Calculations on CoAl3 (P63/mmc, No. 194) (+2.25% strain along [0001], no Poisson relaxation) with PET-OMat-S (machine-learned potential) yield an energy relative to the unstrained cell of 4.993 meV/atom and a uniaxial stress, positive in tension of 4.880 GPa.
Calculations on TaNbN2 (Imm2, No. 44) ((001) biaxial strain, ε = -3%) with vdW-DF2 yield an energy relative to the unstrained cell of 49.63 meV/atom and a mean in-plane stress, positive in tension of -24.08 GPa.
With SevenNet-0 (machine-learned potential), we obtain for NpNi2Si2 (I4/mmm, No. 139) ((110) biaxial strain, ε = +0.75%) an energy relative to the unstrained cell of 0.883 meV/atom and a mean in-plane stress, positive in tension of 1.273 GPa.
Calculations on AgZnGaS3 (Cm, No. 8) ((001) biaxial strain, ε = +1%) with r2SCAN meta-GGA yield an energy relative to the unstrained cell of 1.111 meV/atom and a mean in-plane stress, positive in tension of 0.897 GPa.
Calculations on B2 AgSc (Pm-3m, No. 221) ((001) biaxial strain, ε = +1%) with PET-OMat-S (machine-learned potential) yield an energy relative to the unstrained cell of 0.619 meV/atom and a mean in-plane stress, positive in tension of 0.503 GPa.
Calculations on ScInSi2O7 (Imma, No. 74) ((001) biaxial strain, ε = -3%) with r2SCAN meta-GGA yield an energy relative to the unstrained cell of 32.20 meV/atom and a mean in-plane stress, positive in tension of -18.68 GPa.
With MACE-MPA-0 (machine-learned potential), we obtain for ZrAu3 (Pmmn, No. 59) ((010) biaxial strain, ε = -1.5%) an energy relative to the unstrained cell of 4.016 meV/atom and a mean in-plane stress, positive in tension of -2.191 GPa.
Calculations on RuO2 (ruthenium dioxide) (C2/m, No. 12) ((001) biaxial strain, ε = -0.5%) with MACE-MPA-0 (machine-learned potential) yield an energy relative to the unstrained cell of 0.346 meV/atom and a mean in-plane stress, positive in tension of -0.942 GPa.
Calculations on ScAg2O4 (I41/a) (+1.5% uniaxial strain along [001], other dimensions held) with r2SCAN meta-GGA yield an energy relative to the unstrained cell of 1.903 meV/atom and a uniaxial stress, positive in tension of 3.738 GPa.
Calculations on Ca2TeF2 (P-3m1) (-1.5% biaxial strain in the (11-20) plane, other dimensions held) with DFT (PBEsol) yield an energy relative to the unstrained cell of 4.048 meV/atom and a mean in-plane stress, positive in tension of -2.210 GPa.
With r2SCAN meta-GGA, we obtain for Cd4S2SeTe (P3m1, No. 156) (ε_[0001] = -3%, uniaxial) an energy relative to the unstrained cell of 4.819 meV/atom and a uniaxial stress, positive in tension of -1.630 GPa.
Calculations on MgGeO3 (Pbca) (-2.25% biaxial strain in the (001) plane, other dimensions held) with rigid-ion Morse (force field) yield an energy relative to the unstrained cell of 7.424 meV/atom and a mean in-plane stress, positive in tension of -4.848 GPa.